monoclinic SbBN2 (space group C2/m), +2.4% biaxial strain in the (100) plane, other dimensions held by B3LYP => computed direct gap E_g,dir 1.942 eV
YScInN3 (space group P3m1), -2.4% biaxial strain in the (11-20) plane by B3LYP => computed direct gap E_g,dir 3.637 eV
Zn2PI, sheet by PBE+D3(BJ) => computed direct gap E_g,dir 1.185 eV
wurtzite ZnS (space group P63mc), +2.4% biaxial strain in the (0001) plane by r2SCAN => computed direct gap E_g,dir 2.421 eV; vs experiment: unstrained ZnS (2H, P63mc): band gap = 3.91 eV (2 K, gap at Gamma)